First-principles data

With HSE06, we obtain for a neutral Zr vacancy in Zr3RhGa5 (space group P31m) (27-atom cell, from the pure elements) (remark: doubtful: it includes the strain energy of another functional's geometry) a formation energy E_f of 2.7 eV.